We ran r²SCAN-D4//ωB97X-D3(BJ) on the gas-phase dissociative ionization e⁻ + RhCp(CO)(NCMe) → RhCp(NCMe)⁺ + CO + 2 e⁻ (NCMe: acetonitrile) (remark: not checked against measurements) and found that its thermodynamic threshold energy at 0 K is 8.11 eV.

When the gas-phase dissociative ionization e⁻ + SiH(NMe2)2 → SiH(NMe2)⁺ + NMe2 + 2 e⁻ is calculated with PBE0-D3(BJ)//ωB97X-D3(BJ) (remark: not checked against measurements), the thermodynamic threshold energy at 0 K is 10.17 eV.

We ran PBE0-D3(BJ)//ωB97X-D3(BJ) on the gas-phase dissociative ionization e⁻ + RhMeF → RhF + CH3⁺ + 2 e⁻ (remark: not checked against measurements) and found that its thermodynamic threshold energy at 0 K is 12.20 eV.

We ran r²SCAN-D4//ωB97X-D3(BJ) on the gas-phase dissociative ionization e⁻ + WO2(OH)(OtBu) → WO2(OH) + OtBu⁺ (rearranged) + 2 e⁻ (remark: not checked against measurements) and found that its thermodynamic threshold energy at 0 K is 10.72 eV.